DFT results

At the HSEsol+SOC level, Ru4Sr2Ge2AsP in Amm2, orthorhombic (+2% biaxial strain in the (100) plane, other dimensions held) shows an E_strain of 9.824 meV per atom and a mean in-plane stress (negative in compression) of 4.125 GPa.

According to DFT-LDA, Se4O9 in R-3 (-1% biaxial strain in the (0001) plane) has an E_strain of 1.558 meV per atom and a mean in-plane stress (negative in compression) of -2.187 GPa.

At the PET-MAD-S 1.6 (machine-learned potential) level, Sn2PbSi5 in P-42m (-0.75% uniaxial strain along [001]) shows an E_strain of 0.276 meV per atom and a tension-positive uniaxial stress of -0.458 GPa.

At the r²SCAN level, Ba4SiGeS4Se4 in Pm, monoclinic (-1.5% uniaxial strain along [010]) shows an E_strain of 1.206 meV per atom and a tension-positive uniaxial stress of -0.896 GPa.